DFT results

* MgRu2Sb2 (I4/mmm): DFT (r2SCAN) mean Bader charge on magnesium atoms 1.58 e, mean Bader charge on ruthenium atoms -0.67 e, mean Bader charge on antimony atoms -0.12 e
* hcp Li: DFT (r2SCAN) mean Bader charge on lithium atoms 0.83 e
* Ca2Zn2Sn (Immm): DFT (r2SCAN) mean Bader charge on calcium atoms 1.34 e, mean Bader charge on zinc atoms -0.76 e, mean Bader charge on tin atoms -1.17 e
* RbAgHgCl$_5$ (C2/c): r2SCAN+rVV10 mean Bader charge on rubidium atoms 0.89 e, mean Bader charge on silver atoms 0.82 e, mean Bader charge on mercury atoms 0.90 e, mean Bader charge on chlorine atoms -0.52 e
* RbKVSeS2 (C2/m): r2SCAN+rVV10 mean Bader charge on rubidium atoms 0.82 e, mean Bader charge on potassium atoms 0.83 e, mean Bader charge on vanadium atoms 1.46 e, mean Bader charge on selenium atoms -1.04 e, mean Bader charge on sulfur atoms -1.04 e
* Ca$_2$La$_2$Ir (P4/mmm): DFT (r2SCAN) mean Bader charge on calcium atoms 0.69 e, mean Bader charge on lanthanum atoms 0.64 e, mean Bader charge on iridium atoms -2.66 e
* Mn$_3$Pt (P6$_3$/mmc): DFT (r2SCAN) mean Bader charge on manganese atoms 0.54 e, mean Bader charge on platinum atoms -1.63 e
* YMg$_5$Pt (Cmcm): DFT (r2SCAN) mean Bader charge on yttrium atoms 1.54 e, mean Bader charge on magnesium atoms 0.52 e, mean Bader charge on platinum atoms -4.13 e
* ZrFe4Si2 (Pnnm): DFT (r2SCAN) mean Bader charge on zirconium atoms 1.64 e, mean Bader charge on iron atoms -0.06 e, mean Bader charge on silicon atoms -0.69 e
* Ba2MgAg7 (P-4m2): DFT (r2SCAN) mean Bader charge on barium atoms 1.29 e, mean Bader charge on magnesium atoms 1.31 e, mean Bader charge on silver atoms -0.55 e
* HoICl2 (C2/m): r2SCAN+rVV10 mean Bader charge on holmium atoms 2.05 e, mean Bader charge on iodine atoms -0.62 e, mean Bader charge on chlorine atoms -0.72 e
* Na$_2$TlNiO$_4$ (P2/m): r2SCAN+U mean Bader charge on sodium atoms 0.87 e, mean Bader charge on thallium atoms 1.50 e, mean Bader charge on nickel atoms 1.41 e, mean Bader charge on oxygen atoms -1.16 e
* Rb$_4$HCl$_2$F (P2/m): r2SCAN+rVV10 mean Bader charge on rubidium atoms 0.84 e, mean Bader charge on hydrogen atoms -0.77 e, mean Bader charge on chlorine atoms -0.85 e, mean Bader charge on fluorine atoms -0.89 e
* AgGa$_4$ (Cmcm): DFT (r2SCAN) mean Bader charge on silver atoms -0.30 e, mean Bader charge on gallium atoms 0.08 e
* CsPH$_2$Cl$_8$ (P$\bar{1}$): r2SCAN+rVV10 mean Bader charge on cesium atoms 0.88 e, mean Bader charge on phosphorus atoms 2.10 e, mean Bader charge on hydrogen atoms 0.37 e, mean Bader charge on chlorine atoms -0.47 e
* Sc$_3$HfNi$_4$ (I4/mmm): DFT (r2SCAN) mean Bader charge on scandium atoms 1.50 e, mean Bader charge on hafnium atoms 1.38 e, mean Bader charge on nickel atoms -1.47 e